Calculated properties

Within rev-vdW-DF2, the reaction Ru(acac)2(CO)2* → Ru(acac)(CO)2* + acac* on Al-terminated RuAl(100) precovered with 2.5 CH3 per nm² (1.61 nm² cell, acac: acetylacetonate) (remark: this method missed its lab check on clean surfaces' barriers) is found to have an E$_{TS}$ − E$_{IS}$, with the adsorbed reactant as initial state of 0.91 eV.
the reaction HI* → H* + I* on Mo(110) precovered with 1.1 PhMe per nm² (surface cell area 1.75 nm²) was studied in r²SCAN+rVV10//rev-vdW-DF2 (remark: the same calculation in rev-vdW-DF2 missed its lab check on clean surfaces' barriers), where its E$_{TS}$ − E$_{IS}$, with the adsorbed reactant as initial state equals 0.02 eV and its E$_a$ of the reverse step, with the products adsorbed apart as the reference equals 2.82 eV.
Rh(acac)3* ⟶ Rh(CH$_3$C(O)CHC(CH$_2$)O)(acac)2* + H* over Rh(211) at an acac precoverage of 1.1 nm⁻² (1.78 nm² cell, acac: acetylacetonate) was studied in optB88-vdW//rev-vdW-DF2 (remark: the same calculation in rev-vdW-DF2 missed its lab check on clean surfaces' barriers; the barrier may be too high, as the path starts above the reactants' lowest state), where its E$_{TS}$ − E$_{IS}$, with the adsorbed reactant as initial state equals 1.04 eV and its change in transition-state energy from the clean surface, with both energies relative to the gas equals 0.44 eV.
the reaction Si2Cl6* → 2 SiCl3* on Si-terminated IrSi(011) (axes b < a < c) precovered with 2.5 CH2CHCH2 per nm² (surface cell area 1.57 nm²) was studied in r²SCAN+rVV10//rev-vdW-DF2 (remark: the same calculation in rev-vdW-DF2 missed its lab check on clean surfaces' barriers; the barrier may be too high, as the path starts above the reactants' lowest state; the barrier may be too low, as DFT didn't follow the whole path), where its E$_{TS}$ − E$_{IS}$, with the adsorbed reactant as initial state equals 2.86 eV and its transition-state level on the energy profile, with the gas-phase reactant as zero equals 2.29 eV.